Relaxed structures from a DFT study of a free-standing (111) film of 2 cation layers cut from polar orthorhombic (Pca21) ZrO2; polar axis c, 1×2 cell, with 1 × (O²⁻ added on the positive face and O²⁻ taken off on the negative face) per 92 Å² cell, faces named by its polarization as cut

They can include metastable forms, forms that only their symmetry keeps from distorting, and reference structures, such as a clean host or a free molecule. Many lattices were held, and may come from another functional. Learned potentials proposed many of the starting structures, and made any amorphous part.

A film (32 O and 16 Zr atoms), relaxed in r2SCAN+rVV10:
48
Lattice="7.1749 0 0 7.1432 12.7555 0 0 0 19.6" pbc="T T F"
O 5.523 4.707 7.016
O 6.605 9.554 7.21
O 8.864 5.472 7.395
O 8.419 12.53 7.46
O 4.071 6.793 7.584
O 3.497 2.31 7.671
O 12.266 12.272 7.829
Zr 3.689 4.616 7.934
O 6.94 2.392 7.951
O 10.454 9.15 8.009
Zr 7.135 4.489 8.114
Zr 6.966 11.336 8.112
Zr 5.401 8.256 8.189
Zr 9.385 7.326 8.437
Zr 5.105 1.538 8.584
Zr 1.609 1.435 8.693
O 7.151 7.075 8.771
Zr 10.716 11.02 8.761
O 8.976 3.51 9.102
O 4.976 3.776 9.284
O 12.513 10.15 9.325
O 3.219 0.216 9.376
O 8.478 10.606 9.402
O 7.058 0.35 9.618
O 10.245 5.817 9.626
O 7.093 4.8 10.194
O 5.049 7.807 10.206
O 9.118 7.992 10.38
O 5.002 1.644 10.631
O 1.926 1.722 10.926
Zr 7.12 6.84 10.911
O 10.625 10.882 10.916
Zr 8.754 3.788 11.118
Zr 5.371 3.831 11.241
Zr 8.424 10.242 11.314
Zr 12.308 9.538 11.364
Zr 3.341 0.259 11.46
Zr 10.6 6.669 11.483
O 6.556 11.126 11.486
Zr 6.759 0.518 11.606
O 3.452 4.079 11.845
O 5.412 5.865 11.827
O 7.021 8.699 11.84
O 8.66 5.895 11.944
O 7.004 2.802 11.996
O 8.697 12.184 12.164
O 10.967 8.451 12.403
O 4.994 0.166 12.584

A film (32 O and 16 Zr atoms), relaxed in r2SCAN+rVV10:
48
Lattice="7.1749 0 0 7.1432 12.7555 0 0 0 19.4" pbc="T T F"
O 9.055 11.086 7.011
O 2.962 3.005 7.129
O 8.572 5.871 7.333
O 5.212 5.987 7.424
O 7.106 8.792 7.491
O 12.367 11.865 7.5
O 0.45 0.431 7.704
Zr 3.314 4.866 7.822
O 6.906 2.806 7.907
O 10.684 8.948 7.998
Zr 7.219 11.031 8.018
Zr 10.542 11.039 8.247
Zr 1.717 1.923 8.348
Zr 8.673 7.702 8.299
Zr 5.721 1.031 8.42
Zr 6.77 4.796 8.378
Zr 5.302 7.923 8.433
O 3.441 0.632 8.955
O 9.078 3.976 9.134
O 4.811 4.119 9.058
O 10.278 6.594 9.1
O 7.015 6.737 9.283
O 5.848 9.74 9.37
O 8.696 10.799 9.413
O 13.609 12.3 9.625
O 5.519 1.749 10.35
O 8.767 8.323 10.34
O 1.145 1.784 10.411
O 6.95 4.347 10.428
O 4.955 7.631 10.48
O 10.966 11.096 10.543
Zr 3.698 0.523 11.138
Zr 4.996 3.76 11.063
Zr 8.921 3.863 11.09
O 3.415 4.996 11.09
Zr 10.175 7.083 11.124
Zr 12.559 9.639 11.326
Zr 9.12 10.317 11.305
Zr 7.075 0.166 11.354
Zr 6.701 6.602 11.487
O 3.343 2.535 11.699
O 7.094 10.832 11.713
O 8.563 5.927 11.919
O 9.108 12.398 11.907
O 10.566 8.978 12.096
O 5.273 0.112 12.294
O 5.605 5.24 12.369
O 6.5 8.327 12.389
